Simulation summary

the reaction TaCp(NH)* → Ta(NH)* + (Cp)* on N-terminated ε-TaN(10-11); harmonic transition-state theory on optB88-vdW//rev-vdW-DF2 (remark: the same calculation in rev-vdW-DF2 missed its lab check on barriers; the saddle has no imaginary mode on a rigid slab; a much lower path may exist); log10 of the forward rate constant in s⁻¹ (200 °C) -15.0; log10 of the forward rate constant in s⁻¹ (300 °C) -10.2; log10 of the forward rate constant in s⁻¹ (400 °C) -6.9; log10 of the backward rate constant in s⁻¹ (300 °C, per site at unit coverages) -3.1
2×1-reconstructed (100) face of germanium with one hydrogen atom chemisorbed on every dimer atom, band of the umbrella of CH3 bonded to C (mixed with the wag of CH2 bonded to C and N; 3 modes per cell) at the reacting site after the step Ge-H* + Hf(NEtMe)4 → Ge-Hf(NEtMe)3* + HNEtMe, A_cell = 1.3 nm²; DFT-PBEsol (remark: not checked against measurements; the product may have lower forms); infrared intensity (per cell, field normal to the surface) 20 km/mol
the reaction Rh(CH2CHCH2)(CO)2* + O* → Rh(CH2CHCH)(CO)2* + OH* on Rh(111) precovered with 7.9 O per nm², 1.01 nm² cell; rev-vdW-DF2 (remark: this method missed its lab check on clean surfaces' barriers; the layer rearranges into a higher form than its reference, and a lower one may exist; the search may have missed a lower arrangement of the layer); activation barrier from the separately adsorbed reactants 1.66 eV; energy of the transition state less that on the clean surface, both relative to the gas 2.54 eV
Mg at the Σ3 (112)[1-10] symmetric tilt grain boundary of bcc W, 1 solute atom per 0.74 nm²; DFT-PBEsol (remark: only its sign in r2SCAN was checked against measurements); Rice-Wang change in the work of separation per solute atom (negative if embrittling) (solute left where the cleavage finds it) -1.79 eV